Calculated properties

When HgO (montroydite, Pnma) is measured, the formation enthalpy is -21.71 kcal/mol (red form). PBE+D3(BJ) predicts that HgO in #216 has a heat of formation of -0.20 eV atom⁻¹.
r2SCAN+D3(BJ) gives GeSiC2 in #187 (+1% [0001] uniaxial strain) (remark: without LO-TO splitting) a highest optical phonon frequency at Γ of 940 cm-1.